{"formula": "BiAu₃S₃", "sg": "#167", "xc": "r2SCAN+D4", "volume [Å³ per atom]": 23.9}
{"formula": "LiCuSnF₆", "sg": "#146", "xc": "r2SCAN", "volume [Å³ per atom]": 12.5}